non-crystalline InGaZnO4, O atom (bonded to 2 Ga and 1 Zn; 3.20 Å from the defect) at an O vacancy (charge 0; the missing O was bonded to 1 Ga and 2 Zn; nearest metals Zn at 1.8 Å, Zn at 2.4 Å, Ga at 3.5 Å, Zn at 3.6 Å and Zn at 3.6 Å)
functional: r2SCAN meta-GGA
remark: such values missed their lab check; a learned potential made the glass; it may ionize in a larger cell; includes a lasting rearrangement of the glass
quadrupole coupling C_Q of ¹⁷O: 4.49 MHz
field-gradient asymmetry η: 0.79

In-Ga-Zn oxide (amorphous, 3:1:2 metal atomic ratio), O atom (bonded to 2 In and 1 Ga at 1.83 to 2.21 Å), undefected host, quenched structure no. 4
functional: HSE06 on r2SCAN geometries
remark: such values missed their lab check; a learned potential made the glass
quadrupole coupling C_Q of ¹⁷O: 5.30 MHz

In-Ga-Zn oxide (amorphous, 2:2:1 metal atomic ratio), O atom (bonded to 1 In and 2 Ga; 3.27 Å from the defect) at interstitial H (charge -1; as H on metal; nearest metals Ga at 1.6 Å, In at 1.9 Å, Ga at 2.7 Å, Zn at 3.1 Å and Ga at 3.2 Å)
functional: HSE06 on r2SCAN geometries
remark: such values missed their lab check; a learned potential made the glass; usually not the lowest form at this charge; the sign means little, as η is near 1
quadrupole coupling C_Q of ¹⁷O: 4.77 MHz

In-Ga-Zn oxide (amorphous, 5:1:3 metal atomic ratio), O atom (bonded to 4 In at 2.11 to 2.24 Å), undefected host, quenched structure no. 1
functional: r2SCAN with semicore states
remark: such values missed their lab check; a learned potential made the glass; the sign means little, as η is near 1
quadrupole coupling C_Q of ¹⁷O: -1.73 MHz

indium zinc oxide (amorphous, 1 In per 1 Zn), O atom (bonded to 4 In; 3.77 Å from the defect) at interstitial H (charge -1; as H on metal; nearest metals Zn at 1.7 Å, Zn at 1.8 Å, In at 2.8 Å, Zn at 2.9 Å and Zn at 3.1 Å)
functional: r2SCAN meta-GGA
remark: such values missed their lab check; a learned potential made the glass; usually not the lowest form at this charge
quadrupole coupling C_Q of ¹⁷O: 1.37 MHz
field-gradient asymmetry η: 0.45

In-Ga-Zn oxide (amorphous, 10:1:1 metal atomic ratio), O atom (bonded to 4 In at 2.10 to 2.32 Å), undefected host, quenched structure no. 2
functional: HSE06 on r2SCAN geometries
remark: such values missed their lab check; a learned potential made the glass
quadrupole coupling C_Q of ¹⁷O: -1.06 MHz

non-crystalline Ga2O3, O atom (bonded to 3 Ga at 1.81 to 1.88 Å), undefected host, quenched structure no. 2
functional: LAK on r2SCAN geometries
remark: such values missed their lab check; a learned potential made the glass
quadrupole coupling C_Q of ¹⁷O: 4.77 MHz

In-Ga-Zn oxide (amorphous, 1:2:1 metal atomic ratio), O atom (bonded to 1 In and 2 Ga at 1.88 to 2.11 Å), undefected host, quenched structure no. 2
functional: LAK on r2SCAN geometries
remark: such values missed their lab check; a learned potential made the glass
quadrupole coupling C_Q of ¹⁷O: 3.96 MHz

In-Ga-Zn oxide (amorphous, 1:3:6 metal atomic ratio), O atom (bonded to 1 In, 1 Ga and 2 Zn at 1.85 to 2.20 Å), undefected host, quenched structure no. 2
functional: r2SCAN with semicore states
remark: such values missed their lab check; a learned potential made the glass
quadrupole coupling C_Q of ¹⁷O: -3.15 MHz

In-Ga-Zn oxide (amorphous, 3:1:1 metal atomic ratio), O atom (bonded to 2 In and 1 Zn; 3.22 Å from the defect) at an O vacancy holding two H (charge 0; as two H on metals; the missing O was bonded to 3 In; nearest metals In at 2.0 Å, In at 2.2 Å, In at 2.5 Å, Zn at 2.6 Å and In at 3.6 Å)
functional: LAK on r2SCAN geometries
remark: such values missed their lab check; a learned potential made the glass
quadrupole coupling C_Q of ¹⁷O: -4.33 MHz

In-Ga-Zn oxide (amorphous, 2:1:2 metal atomic ratio), O atom (bonded to 1 In, 1 Ga and 1 Zn; 3.10 Å from the defect) at an O vacancy (charge 0; the missing O was bonded to 1 In, 1 Ga and 2 Zn; nearest metals Zn at 1.5 Å, Ga at 1.7 Å, In at 1.9 Å, Zn at 2.6 Å and Zn at 3.6 Å)
functional: r2SCAN meta-GGA
remark: such values missed their lab check; a learned potential made the glass
quadrupole coupling C_Q of ¹⁷O: 3.81 MHz
field-gradient asymmetry η: 0.80

In-Ga-Zn oxide (amorphous, 1:1:4 metal atomic ratio), O atom (bonded to 1 In and 3 Zn; 3.12 Å from the defect) at an O vacancy holding one H (charge -1; as H on metal; the missing O was bonded to 1 Ga and 2 Zn; nearest metals Zn at 1.6 Å, Zn at 1.7 Å, Zn at 2.1 Å, Zn at 2.2 Å and Zn at 3.3 Å)
functional: HSE06 on r2SCAN geometries
remark: such values missed their lab check; a learned potential made the glass; it may ionize in a larger cell; metals trap two of the electrons, and in HSE06 such forms are almost never as stable as charge +1; includes a lasting rearrangement of the glass
quadrupole coupling C_Q of ¹⁷O: -2.79 MHz